Calculated properties

Within HSE06 ΔSCF on r2SCAN+rVV10 geometries, an As atom (bonded to 3 H, and to Hf of the surface) of intact adsorbed AsH3 on amorphous HfO2 bearing 6.7 fluorine atoms per square nanometer (at a coverage of 0.84/nm²) (remark: not checked against measurements; one small patch, and a learned potential made the glass; the surface is metastable, as it has a lower form; a bond of the surface opens) is found to have a core-level As 3d5/2 binding-energy shift (relative to As bonded to 3 H in gaseous AsH3) of 0.16 eV. Within PBEsol ΔSCF on r2SCAN+rVV10 geometries, a surface As atom (bonded to 3 Ga, and to W of the adsorbate; 0.2 Å below the adsorbate-free surface's top heavy atom) beside intact adsorbed WF6 on bare GaAs(110) (coverage 0.74 per nm²) (remark: its lab check passed, but had no case like this) is found to have a core-level As 3d5/2 binding-energy shift (relative to the substrate's own line) of 0.19 eV. An As atom (bonded to 3 H, and to Si of the surface) of intact adsorbed AsH3 on bare β-Si3N4(0001) (coverage 0.67 per nm²) was studied in HSE06 ΔSCF on r2SCAN+rVV10 geometries (remark: not checked against measurements; the surface is metastable, as it has a lower form; at best metastable, as a reacted form is lower), where its core-level As 3d5/2 binding-energy shift (relative to As bonded to 3 H in gaseous AsH3) equals 0.37 eV.